With r2SCAN+rVV10, we obtain for tricarbonyl(trimethylenemethane)ruthenium adsorbed on a full inhibitor layer of 1,3-diisopropylimidazol-2-ylidene (bound by IiPr → C9H15N2* + ½ H2; 1.7 per nm²) on clean TiN(100) (1.78 nm² surface unit cell) (remark: not checked against measurements; its electronic state is in doubt) a molecular adsorption energy (negative if bound) of -0.86 eV. Calculations on tetrakis(dimethylamido)hafnium adsorbed on a full inhibitor layer of (dimethylamino)dimethyl(3,3,3-trifluoropropyl)silane (bound by SiMe2(C2H4CF3)(NMe2) + H* → SiC5H10F3* + C2H7N; 1.7 per nm²), less one molecule per cell, on a-HfO2 (6.7 OH/nm²) (1.19 nm² surface unit cell) with r2SCAN+rVV10 (remark: not checked against measurements; one patch of a glass that a learned potential made) yield a molecular adsorption energy (negative if bound) of -1.36 eV. Calculations on bis(cyclopentadienyl)dimethylhafnium adsorbed on a full inhibitor layer of butanethiol (bound by BuSH → C4H9S* + ½ H2; 6.1 per nm²) on clean W(110) (1.48 nm² surface unit cell) with optB88-vdW//r2SCAN+rVV10 (remark: not checked against measurements) yield a molecular adsorption energy (negative if bound) of -0.60 eV. With HSE06-D3(BJ)//r2SCAN+rVV10, we obtain for MoCl5 adsorbed on a full inhibitor layer of (dimethylamino)trimethylsilane (bound by SiMe3(NMe2) + H* → SiC3H9* + C2H7N; 3.4 per nm²) on OH/H-terminated Si(100)-(2×1) (one of each per dimer, all OH on the same side of the dimer row) (1.18 nm² surface unit cell) (remark: not checked against measurements; its electronic state is in doubt) a molecular adsorption energy (negative if bound) of -0.62 eV. Calculations on bis(ethylcyclopentadienyl)ruthenium adsorbed on a full inhibitor layer of (dimethylamino)trimethylsilane (bound by SiMe3(NMe2) → SiC5H14N* + ½ H2; 2.0 per nm²), less one molecule per cell, on clean Cu(100) (1.01 nm² surface unit cell) with r2SCAN+rVV10 (remark: not checked against measurements; crowded by its periodic images) yield a molecular adsorption energy (negative if bound) of -1.13 eV. With rev-vdW-DF2//r2SCAN+rVV10, we obtain for RuO4 adsorbed on a full inhibitor layer of (dimethylamino)dimethyl(octyl)silane (bound by SiMe2(nOct)(NMe2) → SiC12H28N* + ½ H2; 1.9 per nm²), less one molecule per cell, on clean Ru(0001) (1.57 nm² surface unit cell) (remark: not checked against measurements; the reference layer relaxed to a lower form) a molecular adsorption energy (negative if bound) of -3.64 eV. With r2SCAN+rVV10, we obtain for H2 adsorbed on methylated amorphous SiO2 (a model of SiOCH), with 2.8 Si-CH3 and 1.4 OH per nm², carrying the product of O-H* + Mo(C6H6)2 → O-Mo(C6H6)(C6H6·H)* (1.45 nm² surface unit cell) (remark: not checked against measurements; one patch of a glass that a learned potential made; the slab may have a lower form) a molecular adsorption energy (negative if bound) of -0.06 eV. With rev-vdW-DF2//r2SCAN+rVV10, we obtain for H2 adsorbed on amorphous Al2O3 with 7.2 OH/nm², functionalized by O-H* + MoO2Br2 → O-MoO2Br* + HBr (1.11 nm² surface unit cell) (remark: not checked against measurements; one patch of a glass that a learned potential made; the slab has a lower form) a molecular adsorption energy (negative if bound) of -0.10 eV.